Crystal; Symmetry; Case; Method; Result
Cs2HfI6; Fm-3m; -; r²SCAN+rVV10; net magnetic moment μ 0.00 μ_B/atom
HoPdGa4; Cmcm; ion: H, by: interstitial, directions: 1; a learned potential (on structures that it relaxed and DFT didn't); MLIP migration barrier of interstitial H along the lowest-energy path 0.15 eV
GeCl; R-3m; -; DFT-r2SCAN; "ρ 3.07 g/cc; decomposition energy (negative if stable) 42 meV atom⁻¹; crystal binding energy relative to isolated atoms 3.23 eV/atom"
Ba2PtO3; Imm2; -; DFT-HSE06; "calculated smallest direct gap 1.91 eV; calculated fundamental gap including spin–orbit effects 1.78 eV"
Nb3W5; Im-3m, cubic; (110) surface, sites: 1; RPA, on RPBE's structures; "ΔE_H* (RPA) -0.95 eV; RPA adsorption energy of OH -1.81 eV; ΔE_H* − ΔE_OH* at the RPA level 0.85 eV"
tricalcium divanadate; R-3m, rhombohedral; -; DFT-r2SCAN; "G-modulus 43 GPa; tensile modulus 112 GPa"
ordered MoTe1.5Se0.5; P3m1, trigonal; -; HSE06+D3; formation energy -0.43 eV/atom
Ca5GeLaN2Sb; Pmmm, orthorhombic; (120) surface; DFT-r2SCAN; work function φ 2.96 eV